Computed values

SiSSe [Pm]; LDA; energy relative to the Pmm2 order: -3.882 meV/atom
ordered In0.25Al0.75As [Fmm2]; PET-OMat-S+D3(BJ) (machine-learned potential); energy relative to the Pmm2 order: -4.091 meV/atom